Calculated properties

HSE06@PBE run on SnSiSe4 in C2, +1% biaxial strain in the (001) plane finished: computed E_gap = 1.8 eV
DFT (PBE) run on B3 aluminum antimonide finished: computed E_gap = 1.2 eV [measured: band gap 1.6 eV (zincblende, 0 K)]
HSE03 run on Sc2GeHfO7 in Cm finished: computed E_gap = 6.0 eV
HSE06@PBE run on GeBi₂Te₄, free-standing 2D crystal finished: computed E_gap = 0.7 eV